Computed values

Compound & Space group & Case & Theory & Remark & Result \\
\hline
Hf3P2Se2S & Amm2, #38 & - & PBE & - & volume 20.4 Å³/atom \\
In2AlB3N6 & Cm, #8 & - & MACE-MPA-0 (machine-learned potential) & - & B0 137 GPa \\
thallium monoselenide(10-10) surface & P63/mmc, #194 & d_slab = 4.5 Å & PBE & - & specific surface energy 0.14 J m⁻² \\
ordered Sn0.25Ge0.625Si0.125 & I-4, #82 & - & PBEsol & - & lattice parameter along the a axis 5.885 angstrom; c-axis lattice parameter 11.60 angstrom \\
ordered In0.5Ga0.5N(010) surface & Pmc21, #26 & d_slab = 17.5 Å & PBEsol & - & electron affinity χ 4.69 eV \\
Sc2Ge2S5 & P-3m1, #164 & sheet, 2 ML & HSE06 & - & IP 6.22 eV \\
ordered Hf0.5Ti0.5Si2(010) surface & Amm2, #38 & d_slab = 7.2 Å & PBE & - & specific surface energy 1.92 J m⁻² \\
Ba2SrCdGe4Si & Cm & - & BLYP & doubtful: it includes the strain energy of another functional's geometry & energy relative to the composition-weighted average of Sr3CdGe4Si and Ba3CdGe4Si in their Cm forms 2.207 meV atom⁻¹ \\